[DFT-HSE06] MnCs3H5 (I4/mcm), point defect Ba_Cs (8-fold site), 1 in 12: unit cell dimension a = 8.391 Å, c-axis length = 12.40 Å, mean distance between the dopant and its 8 nearest neighbours = 2.834 Å, ΔV_atom/V_atom = -2.038 %
[DFT-r2SCAN] Ti4P3 (I-43d), point defect As_P, 1 in 12: unit cell dimension a = 7.433 Å, mean distance between the dopant and its 8 nearest neighbours = 2.624 Å, ΔV_atom/V_atom = 0.870 %
[DFT-r2SCAN] monoclinic CaGe2O5, point defect B_Ge (4-fold site), 1 in 8: unit cell dimension a = 6.473 Å, unit cell dimension b = 8.659 Å, c-axis length = 6.859 Å, mean distance between the dopant and its 4 nearest neighbours = 1.513 Å, ΔV_atom/V_atom = -3.161 %
[DFT-HSE06] ZnBa2O3 (C2/c), point defect Ru_Zn, 1 in 4: unit cell dimension a = 5.773 Å, unit cell dimension b = 11.49 Å, c-axis length = 12.70 Å, mean distance between the dopant and its 4 nearest neighbours = 2.051 Å, ΔV_atom/V_atom = 0.316 %
[DFT-PBEsol] Al3NiY3 (P-1), point defect Cu_Ni, 1 in 4: unit cell dimension a = 3.657 Å, unit cell dimension b = 5.968 Å, c-axis length = 14.75 Å, mean distance between the dopant and its 8 nearest neighbours = 2.713 Å, ΔV_atom/V_atom = 0.458 %
[DFT-r2SCAN] Al5P2As3 (C2), Se substituting for As (site 1 of 2), 16.7% Se: unit cell dimension a = 12.48 Å, unit cell dimension b = 5.597 Å, c-axis length = 8.830 Å, mean distance between the dopant and its 4 nearest neighbours = 2.541 Å, ΔV_atom/V_atom = -0.375 %
[DFT-r2SCAN] β-molybdenum disilicide, point defect Hf_Mo, 1 in 9: unit cell dimension a = 4.643 Å, c-axis length = 6.548 Å, mean distance between the dopant and its 10 nearest neighbours = 2.669 Å, ΔV_atom/V_atom = 2.008 %
[DFT-r2SCAN] Ga6As5Sb (Pmm2), point defect Sn_As (site 2 of 3), 1 in 20: unit cell dimension a = 4.061 Å, unit cell dimension b = 12.21 Å, c-axis length = 5.790 Å, mean distance between the dopant and its 4 nearest neighbours = 2.566 Å, ΔV_atom/V_atom = 1.027 %
[DFT-r2SCAN] Al2GaAs2Sb (Imm2), point defect Si_Ga, 1 in 9: unit cell dimension a = 4.117 Å, unit cell dimension b = 12.44 Å, c-axis length = 5.813 Å, mean distance between the dopant and its 4 nearest neighbours = 2.529 Å, ΔV_atom/V_atom = -0.079 %
[DFT-r2SCAN] Al2Ti8C3N3 (P3m1): unit cell dimension a = 3.027 Å, c-axis length = 23.47 Å
[DFT-r2SCAN] TiNi3Zn2 (P-3m1): unit cell dimension a = 4.091 Å, c-axis length = 9.982 Å
[DFT-r2SCAN] Co2Ca2SiN (Immm): unit cell dimension a = 3.738 Å, unit cell dimension b = 6.013 Å, c-axis length = 8.795 Å, ρ = 4.034 g/cm3, mean NN distance = 2.078 Å, avg. distance from Si to its 4 NNs = 2.256 Å
[DFT-r2SCAN] Al3RuSc2 (P63/mmc): unit cell dimension a = 5.276 Å, c-axis length = 8.537 Å
[DFT-r2SCAN] In4AlSb5 (F222), Mg substituting for In (site 2 of 2), 1 in 12: unit cell dimension a = 6.445 Å, unit cell dimension b = 6.483 Å, c-axis length = 32.40 Å, mean distance between the dopant and its 4 nearest neighbours = 2.796 Å, ΔV_atom/V_atom = -0.340 %
[DFT-PBEsol] AlTa4S8 (F-43m): unit cell dimension a = 9.882 Å
[DFT-HSE06] RbSb (P21/c), point defect Bi_Sb (8-fold site), 1 in 16: unit cell dimension a = 7.507 Å, unit cell dimension b = 7.222 Å, c-axis length = 14.01 Å, mean distance between the dopant and its 2 nearest neighbours = 2.945 Å, ΔV_atom/V_atom = 0.467 %
[DFT-r2SCAN] Mn4MoV (F-43m), point defect Ti_Mn, 1 in 16: unit cell dimension a = 6.618 Å, mean distance between the dopant and its 6 nearest neighbours = 2.400 Å, ΔV_atom/V_atom = 1.948 %
[DFT-r2SCAN] SnSiGe2 (Imm2): unit cell dimension a = 4.103 Å, unit cell dimension b = 13.59 Å, c-axis length = 7.133 Å, ρ = 4.877 g/cm3, mean NN distance = 2.469 Å, smallest separation between two non-hydrogen atoms = 2.388 Å
[DFT-r2SCAN] Be2HgZnTe4 (Cm): unit cell dimension a = 7.295 Å, unit cell dimension b = 4.215 Å, c-axis length = 14.13 Å, ρ = 6.071 g/cm3, mean NN distance = 2.546 Å, avg. distance from Te to its 4 NNs = 2.611 Å
[DFT-HSE06] KCsS (P4/nmm): unit cell dimension a = 5.142 Å, c-axis length = 8.265 Å, ρ = 3.101 g/cm3, mean NN distance = 3.247 Å, shortest nearest-neighbor distance = 3.163 Å
[DFT-r2SCAN] HfZrPtAu (P4mm): unit cell dimension a = 3.497 Å, c-axis length = 6.245 Å, ρ = 14.39 g/cm3, mean NN distance = 2.804 Å, avg. distance from Au to its 14 NNs = 3.101 Å, avg. distance from Pt to its 14 NNs = 3.092 Å
[r²SCAN+D3(BJ)] arsenic telluride (As2Te3) (P-1), point defect S_As, 1 in 18: unit cell dimension a = 4.077 Å, unit cell dimension b = 4.039 Å, c-axis length = 10.10 Å, mean distance between the dopant and its 6 nearest neighbours = 3.063 Å, ΔV_atom/V_atom = 0.118 %
[DFT-r2SCAN] CaIn2Ge2 (P-3m1), Na substituting for Ca, 1 in 6: unit cell dimension a = 4.431 Å, c-axis length = 7.386 Å, mean distance between the dopant and its 6 nearest neighbours = 3.126 Å, ΔV_atom/V_atom = 0.209 %
[DFT-r2SCAN] AlTi4N3 MAX phase, point defect In_Al, 12.5% In: unit cell dimension a = 2.984 Å, c-axis length = 23.48 Å, mean distance between the dopant and its 12 nearest neighbours = 2.928 Å, ΔV_atom/V_atom = 0.576 %